Computed values

Compound  System  Theory  Remark  Result
amorphous SiO2 with 4.1 OH per nm²  band of the symmetric C-H stretch of CH3 bonded to C (3 modes per cell) at the reacting site before the step O-H* + O-Hf(NEtMe)3* → (O)2Hf(NEtMe)2* + HNEtMe (earlier: Hf(NEtMe)4 binds at O-H and loses NEtMe as HNEtMe), 1.5 nm² cell  r2SCAN+rVV10  one small patch, and a learned potential made the glass  ⟨d⟩ of the stretching bonds 1.095 Å; bond-parallel Cartesian force constant k_∥ between the two bonded atoms 29.4 eV/Å²
β-Si3N4(0001) with 6.0 NH2 and 6.0 NH per nm²  band of the Mo-N stretch of N bonded to Mo and Si (mixed with the Si-N stretch of N bonded to Mo and Si; one mode per cell) at the reacting site after the step N-MoCl4* + NH3 → N-MoCl3(NH2)* + HCl (earlier: MoCl5 binds at N-H and loses Cl as HCl; one surface proton had also moved), 1.5 nm² cell  r2SCAN+rVV10  the product may have lower forms  ⟨d⟩ of the stretching bonds 1.750 Å; bond-parallel Cartesian force constant k_∥ between the two bonded atoms 36.7 eV/Å²; contrib. of named motion to band 52 %
unpassivated Si(100) reconstructed into asymmetric dimers with p(2×2) periodicity  band of the C-C stretch of CH3 bonded to C (one mode per cell) at the reacting site after the step Hf(NEtMe)4 → Hf(NEtMe)3* + NEtMe*, 1.2 nm² cell  r2SCAN+rVV10  the product may have lower forms  ⟨d⟩ of the stretching bonds 1.520 Å; bond-parallel Cartesian force constant k_∥ between the two bonded atoms 18.3 eV/Å²; contrib. of named motion to band 29 %